| Compound | Symmetry | Case | Functional | Electron affinity [eV] |
|---|---|---|---|---|
| ordered In$_{0.5}$Ga$_{0.5}$N | No. 156 | (11$\bar{2}$0) surface, t$_{film}$ = 6.7 Å | HSE06@PBE | 4.39 |